Simulation summary

Formula	System	Method	TS O···C distance (bond cleavage) [Å]	Absolute value of the transition-state imaginary frequency, frozen slab [cm^-1]	net Bader charge of the adsorbate at the transition state [e]	ZPE difference between transition state and initial state [eV]
surface reaction cyclo[CH(O)CH2CH2CHCHCH2CH2CH](ads) → cod(ads) + O(ads) on Rh(211)	cod: 1,5-cyclooctadiene	rev-vdW-DF2	1.97	466	-0.57	-0.01